DFT results

Compound	Symmetry	System	Method	Remark	Result
rhombohedral SnGe2N4	R3m	ε_biax = +2.4% in the (0001) plane	DFT-PBE	-	out-of-plane strain ε⊥ for the (0001) orientation -0.908 %
Al6P5As	C222	-	GFN1-xTB (tight binding)	without LO-TO splitting	top zone-centre optical mode 404 cm-1
orthorhombic SnCd2S2Se	Imm2	-	DFT-PBE	-	density of states within about 0.2 eV of the Fermi energy 0.136 states/eV per atom
rhombohedral AlIn4N5	R-3m	-	DFT-PBEsol	-	average volume per atom 12 A^3/atom
CrNbTe4	-	sheet, +1% biaxial strain in its plane	DFT-PBE	-	net magnetization 0.4 Bohr magnetons per atom
RbGeBrI2	Cm	+3.6% uniaxial strain along [001], other dimensions held	DFT-PBEsol	-	computed lowest direct bandgap 0.836 eV
ScVAs2	R-3m	+1.6% biaxial strain in the (0001) plane	DFT-PBE	-	density of states within about 0.2 eV of the Fermi energy 0.926 states/eV per atom; average Fermi velocity 2.125 10⁵ m/s; DOS spin polarization near EF 76.79 %; largest on-site spin moment 1.613 μ_B
trigonal AlGaInN3	P3m1	ε_biax = -0.75% in the (0001) plane	DFT-PBE	-	strain energy Es 1.778 meV/atom; mean in-plane stress σ∥ (positive = tensile) -2.577 GPa